Formula & Case & Method & Remark & Result \\
\hline
polar orthorhombic (Pca21) Hf0.5Zr0.5O2 with Ag on 6.25% of the cation sites and compensating vacancies on 4.69% of the O sites & stress-free, one quasi-random Hf15Zr15Ag2O61 cell, single domain, axis 1 the long one and 3 along the polarization as counted from fluorite & LDA & not checked against measurements & piezoelectric stress coefficient e$_{31}$ 0.53 C/m²; piezoelectric stress coefficient e$_{32}$ -1.30 C/m²; piezoelectric stress coefficient e$_{15}$ 0.27 C/m²; piezoelectric stress coefficient e$_{24}$ 0.94 C/m² \\
indium-doped wurtzite Zn$_{0.67}$Mg$_{0.33}$O (4.17% of the cation sites) with 2.08% compensating cation vacancies & zero external stress, random alloy modelled by one Zn$_{29}$Mg$_{16}$In$_2$O$_{48}$ SQS, no domain walls & GGA-PBEsol & not checked against measurements & piezoelectric stress coefficient e$_{31}$ -0.54 C/m²; piezoelectric stress coefficient e$_{15}$ -0.43 C/m²; thin-film piezoelectric stress constant e31,f (clamped) -1.67 C/m² \\
HfO$_2$:(La,V) in the polar Pca2₁ phase, on 6.25% and 6.25% of cation sites respectively & at zero stress, single quasirandom Hf$_{28}$La$_2$V$_2$O$_{64}$ supercell without domain walls, tensor axes: 1 long axis, 3 along P (P = 0 in fluorite) & r²SCAN & not checked against measurements & piezoelectric stress coefficient e$_{31}$ -1.98 C/m²; piezoelectric stress coefficient e$_{32}$ -1.33 C/m²; piezoelectric stress coefficient e$_{15}$ 0.68 C/m²; piezoelectric stress coefficient e$_{24}$ 0.86 C/m² \\